hydroxylated bixbyite Y2O3(111), with 3.1 bridging OH per nm², gain peak (mostly the umbrella of CH3 bonded to Si; the higher in wavenumber of 2 such) in the infrared difference spectrum (after less before, reacting groups only, field normal to the surface, 20 cm-1 line width) of the step O-H* + SiMe3(NMe2) → O-SiMe3* + HNMe2, 1.9 nm² cell | r2SCAN+rVV10 (remark: not checked against measurements; the product may have lower forms) | IR intensity gained per cell (single-line equivalent at equal height): 10 km/mol
Si₀.₅Ge₀.₅(100) with OH on the Si atom and H on the Ge atom of every dimer, alternating sides along the row, gain peak (mostly the symmetric C-H stretch of CH3 bonded to Si; the lower in wavenumber of 2 such) in the infrared difference spectrum (after less before, reacting groups only, field normal to the surface, 20 cm-1 line width) of the step O-H* + SiMe3(NMe2) → O-SiMe3* + HNMe2, simulation cell of 1.2 nm² | r2SCAN+rVV10 (remark: not checked against measurements; one random arrangement of the alloy; the product may have lower forms) | IR intensity gained per cell (single-line equivalent at equal height): 1.2 km/mol
uncovered (110) face of copper, gain peak (mostly the antisymmetric C-H stretch of CH3 bonded to Si; the lower in wavenumber of 2 such) in the infrared difference spectrum (after less before, reacting groups only, field normal to the surface, 20 cm-1 line width) of the step SiMe3(NMe2) → SiMe3* + NMe2*, simulation cell of 1.1 nm² | r2SCAN+rVV10 (remark: not checked against measurements; the product may have lower forms) | IR intensity gained per cell (single-line equivalent at equal height): 16 km/mol
H/Si(100)-(2×1) at 1 ML coverage (one H on each dimerized Si), gain peak (mostly the Si-H stretch of SiH bonded to three Si; the lower in wavenumber of 2 such) in the infrared difference spectrum (after less before, reacting groups only, field normal to the surface, 20 cm-1 line width) of the step Si-H* + Mo(NtBu)2(NMe2)2 → Si-Mo(NtBu)2(NMe2)* + HNMe2, simulation cell of 1.2 nm² | r2SCAN+rVV10 (remark: not checked against measurements; the product may have lower forms) | IR intensity gained per cell (single-line equivalent at equal height): 12 km/mol